r2SCAN gives MgReN2 (P6_3/mmc) a formation energy of -0.43 eV per atom.
r2SCAN gives ZnAlPSe (Pmn21) a shear modulus of 40 GPa and a Young's modulus of 101 GPa.
r²SCAN+rVV10 predicts that Sr7MgBi4I4 (Pc) has a volume of 39.3 Å³ per atom.
r2SCAN predicts that La2InGe2 (P4/mbm) has a formation energy of -0.87 eV per atom.
r²SCAN+rVV10 gives BaSrSi2N4 (Pbca) a density of 5.13 g/cm³, an energy above competing phases of 68 meV/atom and a cohesive energy of 5.51 eV/atom.
r2SCAN gives In2HfBr6 (Fm-3m) a net magnetic moment of 0.00 μB per atom.
r2SCAN gives Na2SnSe2S (C2/m) a density of 4.23 g/cm³, an energy above competing phases of 5 meV/atom and a cohesive energy of 3.20 eV/atom.
r²SCAN+rVV10 predicts that Ce2BiO6 (105) (I4/mmm) has a surface energy of 1.13 J/m².
PBEsol gives A15 V3Sb (310) (Pm-3n) a work function of 4.10 eV.
r²SCAN+U predicts that Cr2WO6 (Pbcn) has a calculated least direct gap of 1.88 eV and a calculated band gap with spin-orbit coupling of 1.79 eV.
r²SCAN+rVV10 gives Sr3BN3 (P4/mmm) a bulk modulus of 75 GPa.
r2SCAN predicts that Zr2Co5AlB2 (P4/mbm) has a bulk modulus of 204 GPa.
r2SCAN gives HoSc3Se (Pbcm) (remark: 4f moments left out; the magnetic order is undecided) a largest atomic moment of 0.46 μB, a magnetisation of 0.13 T, a size of the spin polarisation at Fermi level of 5 % and a lead of parallel spins over the best other order of 0.0 meV per magnetic atom.
r2SCAN predicts that Ba2AgTaO5 (Cmcm) has a formation energy of -2.70 eV per atom.
r2SCAN gives Ti12In5C8 (P-6m2) a formation energy of -0.84 eV per atom.
r2SCAN gives CaCu5-type SrCu5 a formation energy of -0.05 eV per atom.
r²SCAN+rVV10 gives LuBiO4 (I4_1/amd) a density of 8.40 g/cm³ and a cohesive energy of 5.11 eV/atom.
Experimentally, ZrSiO4 (I41/amd) has a density of 4.68 g/cm³ (zircon, theoretical density). r2SCAN gives zircon-type ZrSiO4 a density of 4.63 g/cm³ and a cohesive energy of 7.04 eV/atom.
r2SCAN predicts that Ba8Y4Cu12O25 (Pmmm) has a formation energy of -2.11 eV per atom.
r2SCAN predicts that the (203) surface of La3CoGa2 (P4/mmm) has a work function of 2.93 eV.
In experiments on Bi7Ta3O18 (phase not stated), the density is 9.395 g/cm³ (from XRD lattice parameters). r2SCAN gives Bi7Ta3O18 (C2/m) a density of 9.33 g/cm³, an energy above competing phases of 4 meV/atom and a cohesive energy of 5.27 eV/atom.
r2SCAN predicts that LTT La2NiO4 (112) has a surface energy of 1.11 J/m².
r2SCAN predicts that Y6Mg3O2N2H2Se6 (P-1) has a shear modulus of 52 GPa and a Young's modulus of 130 GPa.
Measurements on Cu3Sn (Pmmn) find a density of 8.9 g/cm³ (orthorhombic Cu3Ti type). r²SCAN+rVV10 predicts that ε-Cu3Sn (Pmmn) has a density of 9.29 g/cm³, an energy above competing phases of 18 meV/atom, a cohesive energy of 3.95 eV/atom and a states at Fermi level of 0.26 per eV per atom.